Crystal & Symmetry & Functional & Intrinsic carrier density at room temperature [cm^-3] & Intrinsic carrier density at 600 K [cm^-3] & Intrinsic carrier density at 900 K [cm^-3] \\
\hline
tetragonal WSi2 & I4/mmm & HSE06 + SOC & 7.8e+20 & 7.9e+20 & 8.1e+20 \\